First-principles data

Within r2SCAN meta-GGA, a (100) slab of SrCaHgAs₂ (Cmc2₁) (8.7 Å thick layer) is found to have a surface energy of 0.90 J/m2.